Simulation summary

Within r²SCAN+rVV10 on r²SCAN geometries, cleavage through a sheet of Pd on Ta sites in the (10-10) plane of TaN (space group P-6m2) (WC-type structure, 2.95 Pd per nm² or 1 per 4 primitive cells of the plane, neutral cell, cut between atomic planes 1.70 Å apart, with N outermost on one side and Ta on the other) (remark: not checked against measurements; r2SCAN probably overstates the clean faces' magnetism) is found to have a change in rigid work of separation per Pd atom relative to the pure crystal of -4.56 eV, a peak cohesive stress in unrelaxed cleavage, approximated by the stress at r2SCAN's peak-stress opening of 45.0 GPa and a peak traction change Δσ_max/σ_max,0 relative to the pure crystal (estimated at the r²SCAN peak opening) of -30.7 %.